Simulation summary

compound	symmetry	functional	remark	energy relative to the composition-weighted average of Zr2SiGe and Ta2SiGe in their Pmmm forms [meV/atom]
orthorhombic Zr3TaSi2Ge2	Fmmm	DFT (r2SCAN)	doubtful: it includes the strain energy of another functional's geometry	17.02